When an O atom (bonded to 3 In; to 3 In and 1 Ga without the defect; 2.81 Å from the defect) at interstitial H (charge -1; as a hydroxyl; nearest metals Ga at 2.5 Å, In at 2.6 Å, In at 2.7 Å, In at 3.0 Å and In at 3.2 Å) in amorphous In-Ga-Zn oxide (In:Ga:Zn = 2:3:1) is calculated with DFT-r2SCAN (remark: not checked against measurements; a learned potential made the glass; it may ionize in a larger cell; metals trap two of the electrons, and in HSE06 such forms are almost never as stable as charge +1; without the cell's charged background, about 0.2 eV higher per unit of positive charge; with the core hole its sign may differ), the O 1s binding energy shift in the initial-state approximation, relative to the O mean in the pristine film is -0.08 eV and the initial-state ΔBE(O 1s) vs. the same atom without the defect is -0.10 eV.
When an O atom (bonded to 4 In; to 3 In and 1 Zn without the defect; 2.44 Å from the defect) at an O vacancy with one H 2.3 Å away (charge -1; as H on metal; the missing O was bonded to 1 In and 3 Zn; the metals nearest to the vacant site are In at 1.5 Å, Zn at 1.7 Å, Zn at 1.9 Å, Zn at 2.4 Å and Zn at 3.4 Å) in amorphous In-Zn mixed oxide with a molar In-to-Zn ratio of 1:1 is calculated with DFT-r2SCAN (remark: not checked against measurements; a learned potential made the glass; it may ionize in a larger cell; metals trap two of the electrons, and in HSE06 such forms are almost never as stable as charge +1; without the cell's charged background, about 0.2 eV higher per unit of positive charge; with the core hole its sign may differ), the O 1s binding energy shift in the initial-state approximation, relative to the O mean in the pristine film is -0.05 eV and the initial-state ΔBE(O 1s) vs. the same atom without the defect is -0.58 eV.
When an O atom (bonded to 3 In and 1 Ga; to 2 In and 1 Ga without the defect; 3.97 Å from the defect) at an O vacancy (charge +2; the missing O was bonded to 1 In and 2 Ga; nearest metals In at 1.9 Å, Ga at 2.2 Å, Ga at 2.7 Å, Ga at 3.4 Å and Ga at 3.5 Å) in amorphous multicomponent oxide with In, Ga and Zn cations in a mole ratio of 3:2:1 is calculated with DFT-r2SCAN (remark: not checked against measurements; a learned potential made the glass; includes a lasting rearrangement of the glass; without the cell's charged background, about 0.2 eV higher per unit of positive charge; with the core hole its sign may differ), the O 1s binding energy shift in the initial-state approximation, relative to the O mean in the pristine film is -0.36 eV and the initial-state ΔBE(O 1s) vs. the same atom without the defect is 0.11 eV.
We ran DFT-r2SCAN on an O atom (bonded to 3 In and 1 Ga; 3.16 Å from the defect) at interstitial H (charge +1; as a hydroxyl; nearest metals Ga at 2.5 Å, In at 2.5 Å, Ga at 2.7 Å, In at 2.7 Å and Ga at 3.0 Å) in amorphous In-Ga oxide (In:Ga = 3:1) (remark: not checked against measurements; a learned potential made the glass; includes a lasting rearrangement of the glass; without the cell's charged background, about 0.2 eV higher per unit of positive charge; with the core hole its sign may differ) and found that its O 1s binding energy shift in the initial-state approximation, relative to the O mean in the pristine film is -0.04 eV and its initial-state ΔBE(O 1s) vs. the same atom without the defect is -0.02 eV.
When an O atom (bonded to 1 In and 2 Ga; 3.16 Å from the defect) at an O vacancy (charge +2; the missing O was bonded to 2 In and 2 Zn; nearest metals Zn at 2.2 Å, In at 2.2 Å, Zn at 2.6 Å, In at 2.6 Å and Ga at 3.3 Å) in amorphous multicomponent oxide with In, Ga and Zn cations in a mole ratio of 5:1:6 is calculated with DFT-r2SCAN (remark: not checked against measurements; a learned potential made the glass; without the cell's charged background, about 0.2 eV higher per unit of positive charge; with the core hole its sign may differ), the O 1s binding energy shift in the initial-state approximation, relative to the O mean in the pristine film is 0.65 eV and the initial-state ΔBE(O 1s) vs. the same atom without the defect is -0.22 eV.
When an O atom (bonded to 3 Ga; 2.23 Å from the defect) at an O vacancy holding one H (charge +1; as H on metal; the missing O was bonded to 1 In and 2 Ga; nearest metals Ga at 1.7 Å, In at 2.1 Å, Ga at 2.3 Å, Ga at 3.2 Å and Ga at 3.4 Å) in amorphous In-Ga oxide (In:Ga = 1:5) is calculated with DFT-r2SCAN (remark: not checked against measurements; a learned potential made the glass; without the cell's charged background, about 0.2 eV higher per unit of positive charge; with the core hole its sign may differ), the O 1s binding energy shift in the initial-state approximation, relative to the O mean in the pristine film is 1.16 eV and the initial-state ΔBE(O 1s) vs. the same atom without the defect is 0.72 eV.
When an O atom (bonded to 3 In; 3.11 Å from the defect) at an O vacancy holding one H (charge -1; as H on metal; the missing O was bonded to 1 In and 2 Ga; nearest metals In at 1.7 Å, Ga at 1.9 Å, Ga at 2.4 Å, In at 3.2 Å and Ga at 3.4 Å) in amorphous In-Ga mixed oxide with a molar In-to-Ga ratio of 2:1 is calculated with DFT-r2SCAN (remark: not checked against measurements; a learned potential made the glass; it may ionize in a larger cell; metals trap two of the electrons, and in HSE06 such forms are almost never as stable as charge +1; without the cell's charged background, about 0.2 eV higher per unit of positive charge; with the core hole its sign may differ), the O 1s binding energy shift in the initial-state approximation, relative to the O mean in the pristine film is -0.21 eV and the initial-state ΔBE(O 1s) vs. the same atom without the defect is 0.03 eV.
When an O atom (bonded to 1 Ga and 2 Zn; 2.81 Å from the defect) at an O vacancy holding two H (charge 0; as two H on metals; the missing O was bonded to 1 Ga and 3 Zn; nearest metals Ga at 1.8 Å, Zn at 2.0 Å, Zn at 2.7 Å, Zn at 2.8 Å and Zn at 3.1 Å) in amorphous Ga-Zn oxide (Ga:Zn = 1:5) is calculated with DFT-r2SCAN (remark: not checked against measurements; a learned potential made the glass; with the core hole its sign may differ), the O 1s binding energy shift in the initial-state approximation, relative to the O mean in the pristine film is -0.09 eV and the initial-state ΔBE(O 1s) vs. the same atom without the defect is 0.28 eV.
We ran DFT-r2SCAN on an O atom (bonded to 4 Zn; 3.58 Å from the defect) at an O vacancy with one H 2.6 Å away (charge -1; as H on metal; the missing O was bonded to 4 Zn; the metals nearest to the vacant site are Zn at 1.5 Å, Zn at 1.6 Å, Zn at 1.8 Å, Zn at 2.1 Å and Zn at 3.5 Å) in amorphous Ga-Zn mixed oxide with a molar Ga-to-Zn ratio of 1:2 (remark: not checked against measurements; a learned potential made the glass; metals trap two of the electrons, and in HSE06 such forms are almost never as stable as charge +1; without the cell's charged background, about 0.2 eV higher per unit of positive charge; with the core hole its sign may differ) and found that its O 1s binding energy shift in the initial-state approximation, relative to the O mean in the pristine film is 0.28 eV and its initial-state ΔBE(O 1s) vs. the same atom without the defect is -0.23 eV.
When an O atom (bonded to 3 Ga; 3.93 Å from the defect) at interstitial H (charge -1; as a hydroxyl; nearest metals Ga at 2.4 Å, Ga at 2.6 Å, Zn at 2.6 Å, Ga at 2.7 Å and Zn at 2.9 Å) in amorphous Ga-Zn mixed oxide with a molar Ga-to-Zn ratio of 5:1 is calculated with DFT-r2SCAN (remark: not checked against measurements; a learned potential made the glass; metals trap two of the electrons; includes a lasting rearrangement of the glass; without the cell's charged background, about 0.2 eV higher per unit of positive charge; with the core hole its sign may differ), the O 1s binding energy shift in the initial-state approximation, relative to the O mean in the pristine film is -0.01 eV and the initial-state ΔBE(O 1s) vs. the same atom without the defect is 0.06 eV.
We ran DFT-r2SCAN on an O atom (bonded to 2 In and 2 Zn; 3.26 Å from the defect) at an O vacancy (charge 0; the missing O was bonded to 2 In and 2 Zn; nearest metals Zn at 2.1 Å, Zn at 2.2 Å, In at 2.3 Å, In at 2.6 Å and Zn at 3.3 Å) in amorphous In-Zn mixed oxide with a molar In-to-Zn ratio of 1:2 (remark: not checked against measurements; a learned potential made the glass; with the core hole its sign may differ) and found that its O 1s binding energy shift in the initial-state approximation, relative to the O mean in the pristine film is 0.36 eV and its initial-state ΔBE(O 1s) vs. the same atom without the defect is 0.09 eV.
We ran DFT-r2SCAN on an O atom (bonded to 2 In and 2 Zn; 3.33 Å from the defect) at interstitial H (charge +1; as a hydroxyl; nearest metals In at 2.5 Å, Zn at 2.5 Å, In at 2.6 Å, In at 2.8 Å and In at 3.0 Å) in amorphous multicomponent oxide with In, Ga and Zn cations in a mole ratio of 4:1:1 (remark: not checked against measurements; a learned potential made the glass; without the cell's charged background, about 0.2 eV higher per unit of positive charge; with the core hole its sign may differ) and found that its O 1s binding energy shift in the initial-state approximation, relative to the O mean in the pristine film is -0.52 eV and its initial-state ΔBE(O 1s) vs. the same atom without the defect is 0.04 eV.
When an O atom (neighbours Zn at 1.99 Å (which has 3 O), In at 2.13 Å (5 O), In at 2.25 Å (6 O), In at 2.41 Å (5 O); 2.51 Å from the defect) at an O vacancy (charge 0; the missing O was bonded to 2 In and 2 Zn; nearest metals Zn at 1.6 Å, Zn at 1.7 Å, In at 2.0 Å, In at 2.3 Å and Ga at 3.3 Å) in amorphous multicomponent oxide with In, Ga and Zn cations in a mole ratio of 5:1:3 is calculated with DFT-r2SCAN (remark: not checked against measurements; a learned potential made the glass; the structure isn't a minimum in HSE06; with the core hole its sign may differ), the O 1s binding energy shift in the initial-state approximation, relative to the O mean in the pristine film is -0.21 eV and the initial-state ΔBE(O 1s) vs. the same atom without the defect is 0.26 eV.
We ran DFT-r2SCAN on an O atom (bonded to 2 Ga and 1 Zn; 3.16 Å from the defect) at an O vacancy holding one H (charge +1; as H on metal; the missing O was bonded to 3 Ga; nearest metals Ga at 1.7 Å, Ga at 2.1 Å, Ga at 3.0 Å, Ga at 3.0 Å and Zn at 3.1 Å) in amorphous Ga-Zn mixed oxide with a molar Ga-to-Zn ratio of 2:1 (remark: not checked against measurements; a learned potential made the glass; without the cell's charged background, about 0.2 eV higher per unit of positive charge; with the core hole its sign may differ) and found that its O 1s binding energy shift in the initial-state approximation, relative to the O mean in the pristine film is -0.20 eV and its initial-state ΔBE(O 1s) vs. the same atom without the defect is 0.06 eV.
When an O atom (bonded to 1 In and 2 Ga; 3.54 Å from the defect) at interstitial H (charge -1; as H on metal; nearest metals Ga at 1.6 Å, Ga at 2.1 Å, In at 3.1 Å, Ga at 3.3 Å and Ga at 3.4 Å) in amorphous In-Ga-Zn oxide (In:Ga:Zn = 1:4:1) is calculated with DFT-r2SCAN (remark: not checked against measurements; a learned potential made the glass; usually not the lowest form at this charge; includes a lasting rearrangement of the glass; without the cell's charged background, about 0.2 eV higher per unit of positive charge; with the core hole its sign may differ), the O 1s binding energy shift in the initial-state approximation, relative to the O mean in the pristine film is 0.06 eV and the initial-state ΔBE(O 1s) vs. the same atom without the defect is -0.06 eV.
We ran DFT-r2SCAN on an O atom (bonded to 1 In and 3 Zn; 3.18 Å from the defect) at interstitial H (charge -1; as a hydroxyl; nearest metals Zn at 2.3 Å, In at 2.5 Å, In at 2.7 Å, In at 2.8 Å and In at 2.9 Å) in amorphous In-Zn mixed oxide with a molar In-to-Zn ratio of 2:1 (remark: not checked against measurements; a learned potential made the glass; it may ionize in a larger cell; metals trap two of the electrons, and in HSE06 such forms are almost never as stable as charge +1; without the cell's charged background, about 0.2 eV higher per unit of positive charge; with the core hole its sign may differ) and found that its O 1s binding energy shift in the initial-state approximation, relative to the O mean in the pristine film is -0.12 eV and its initial-state ΔBE(O 1s) vs. the same atom without the defect is -0.02 eV.